First-principles data

- Ta (space group Im-3m, cubic), migration of the N interstitial: r2SCAN+rVV10 on rescaled r2SCAN geometries (remark: the same calculation in r2SCAN missed its lab check on diffusivities) migration barrier for diffusion in three dimensions (without zero-point energy) 1.54 eV, migration barrier for diffusion in three dimensions (with zero-point energy from r2SCAN) 1.50 eV
- AlNi (space group Pm-3m, cubic), migration of the I interstitial, at rest I takes a site of Al and pushes that atom out: r2SCAN meta-GGA (remark: not checked against measurements; the lowest interstitial has a host atom off its site, which may take a high barrier to reach; the small cell strains the interstitial, raising its energy; the small cell strains the saddle, raising its energy; reaching this path from the most stable site may cost more) migration barrier for diffusion in three dimensions (without zero-point energy) 0.69 eV, migration barrier for diffusion in three dimensions (with zero-point energy) 0.68 eV
- MoSi2 (space group I4/mmm), B migration by the interstitial mechanism: r2SCAN meta-GGA (remark: not checked against measurements) migration barrier for diffusion in three dimensions (without zero-point energy) 2.72 eV, migration barrier for diffusion in three dimensions (with zero-point energy) 2.67 eV